First-principles data

According to hybrid DFT (HSE06), BePo (P63mc, No. 186) has a calculated minimum vertical gap between the valence and conduction bands of 2.42 eV.

At the hybrid DFT (HSE06) level, TiTaVO6 (P-421m, No. 113) shows a calculated minimum vertical gap between the valence and conduction bands of 2.44 eV.

According to HSEsol, AgNiCoO4 (Pna21, No. 33) has a calculated minimum vertical gap between the valence and conduction bands of 2.35 eV, a ρ_calc of 6.01 g/cc and a ΔE vs. competing phases of 90 meV/atom.

According to hybrid DFT (HSE06), Y2Zr3O9 (P-1, No. 2) has a calculated minimum vertical gap between the valence and conduction bands of 5.34 eV and a calculated electronic band gap E_g with SOC included of 5.31 eV.

At the hybrid DFT (HSE06) level, Cu2HgSiTe2Se2 (C2, No. 5) shows a calculated minimum vertical gap between the valence and conduction bands of 0.84 eV and a calculated electronic band gap E_g with SOC included of 0.73 eV.

According to hybrid DFT (HSE06), spinel ZnIn2O4 (Fd-3m, No. 227) has a calculated minimum vertical gap between the valence and conduction bands of 2.97 eV and a calculated electronic band gap E_g with SOC included of 2.95 eV.

According to DFT (r2SCAN), AlHF2 (C2/c, No. 15) has a calculated minimum vertical gap between the valence and conduction bands of 6.49 eV.

At the r2SCAN+rVV10 level, chalcopyrite BeGeAs2 shows a calculated minimum vertical gap between the valence and conduction bands of 1.32 eV.